First-principles data

Task: estimate the r2SCAN+D3(BJ) result for ZrSe$_2$Cl$_2$ in C2/m, monoclinic.
Answer: average Se nearest-neighbor distance 2.325 Å

Q: What does r2SCAN+rVV10 give for MgSbO$_2$F in P2$_1$/m, monoclinic (+2% [001] uniaxial strain, lateral dimensions fixed)?
A: The calculated E$_g$^dir is 4.146 eV.

Task: estimate the HSE result for Hg2MgSSe2 in P3m1.
Answer: formation energy from the elements -0.7 eV/atom

Task: estimate the MGGAC result for Sn$_3$TeSe$_5$ in R3, rhombohedral.
Answer: electron effective mass 0.34 m₀

Task: estimate the GFN1-xTB (tight binding) result for 3R-niobium disulphide (strained +1.5% in shear between [11$\bar{2}$0] and [0001]) (remark: doubtful: it relaxed to a cell whose proportions differ from the given one's by over 8%).
Answer: density of states within about 0.2 eV of the Fermi energy 1.402 states/eV per atom, average electron speed at the Fermi level 1.164 10⁵ m/s, E$_{strain}$ -0.210 meV/atom and τ$_{shear}$ -0.243 GPa

Task: estimate the HSE result for Zr$_3$Cu$_3$SiGe$_2$ in P$\bar{6}$2m, hexagonal.
Answer: calculated band gap 0.0 eV

Task: estimate the GGA-PBEsol result for HfTi3Ga2 in P-3m1.
Answer: density ρ 7.812 g cm⁻³, average nearest-neighbor distance 2.664 Å, a 4.527 Å, c 5.527 Å and avg. NN distance at the Ga site (11 neighbors) 2.828 Å

Task: estimate the LMBJ result for InGaAlVAs$_4$ in Pm, monoclinic.
Answer: electron effective mass 0.74 m₀